At the PET-OMat-S (machine-learned potential) level, SnZnSSe in P4/mmm shows an E_form of -0.36 eV/atom. In experiments on Li2Si2O5 (phase not stated), the formation enthalpy is -2560.9 kJ/mol, or -2.9491 eV/atom (single crystal, 298.15 K, solution calorimetry). At the DFT (PBE) level, lithium disilicate in #88 (remark: doubtful: it includes the strain energy of another functional's geometry) shows an E_form of -2.56 eV/atom. At the SevenNet-0 (machine-learned potential) level, Ag6O2ClBr in P4/mmm shows an E_form of -0.23 eV/atom. At the MS2 level, Ir3HgN in Pm-3m (remark: doubtful: it includes the strain energy of another functional's geometry) shows an E_form of 0.83 eV/atom. According to PET-OMat-S (machine-learned potential), TiZn2 in #139 has an E_form of -0.19 eV/atom. At the SevenNet-0 (machine-learned potential) level, InGa4N3Sb2 in Cm shows an E_form of 0.01 eV/atom. As measured, SiO2 (P42/mnm) has a formation enthalpy of -874.4 kJ/mol (stishovite, 298 K). According to PW91, stishovite (silica) in #136 (remark: doubtful: it includes the strain energy of another functional's geometry) has an E_form of -2.61 eV/atom. At the PET-MAD-S 1.6+D3(BJ) (machine-learned potential) level, ordered MoS1.5Se0.5 in #25 shows an E_form of -0.99 eV/atom. According to PBE+U, SrGeVO4 in #62 has an E_form of -2.56 eV/atom. At the vdW-DF-cx level, Na3Bi2 in #15 (remark: doubtful: it includes the strain energy of another functional's geometry) shows an E_form of -0.31 eV/atom. At the DFT (r2SCAN) level, Pb2TiVO6 in P4/mmm shows an E_form of -2.34 eV/atom. In the lab, ZnS (zinc blende, F-43m) shows a formation enthalpy of -49.2 kcal/mol (298 K). According to PBE+D3, 15R-zinc sulphide has an E_form of -0.88 eV/atom. According to PET-OMAD-S (machine-learned potential), AsGa2AlP4 in #115 has an E_form of -0.16 eV/atom. Experiment gives SiC (F-43m) a formation enthalpy of -66.9 kJ/mol (cubic, 298 K). According to DFT (PBE), beta-silicon carbide has an E_form of -0.27 eV/atom. At the DFT (r2SCAN) level, Ga2AlN3 in #146 (remark: doubtful: it includes the strain energy of another functional's geometry) shows an E_form of -0.94 eV/atom. Experiment gives ZnTiO3 (R-3) a formation enthalpy of -309.1 kcal/mol (298 K). According to MACE-MPA-0 (machine-learned potential), zinc metatitanate in #12 has an E_form of -2.47 eV/atom. According to DFT (PBE), Ba2SnTiO6 in Fm-3m has an E_form of -2.64 eV/atom. At the DFT (PBEsol) level, titanium orthosilicate in #65 shows an E_form of -2.93 eV/atom. Measurements on NbC (cubic, Fm-3m) find a formation enthalpy of -138.1 kJ/mol (298 K). According to WC, niobium monocarbide in #186 (remark: doubtful: it includes the strain energy of another functional's geometry) has an E_form of -0.09 eV/atom. At the DFT (PBE) level, HfNb in R-3m shows an E_form of 0.22 eV/atom. According to DFT (PBE), NbZrTa2O8 in #115 has an E_form of -2.58 eV/atom. At the rev-vdW-DF2 level, WMo2Se6 in #156 shows an E_form of -0.64 eV/atom. According to DFT (r2SCAN), Hf3WO8 in Amm2 (remark: doubtful: it includes the strain energy of another functional's geometry) has an E_form of -3.25 eV/atom. According to DFT (PBE), Hf3Zr3CN5 in #10 has an E_form of -1.81 eV/atom.